Simulation summary

Compound; Space group; System; Method; Remark; Result
ErTiSi; P4/nmm; +2.4% biaxial strain in the (110) plane; WC; doubtful; average DOS within approximately ±0.2 eV of the Fermi level 6.208 states/eV per atom
AsSc3Te5Y3; Cm; -; WC; -; average DOS within approximately ±0.4 eV of the Fermi level 0.536 states/eV per atom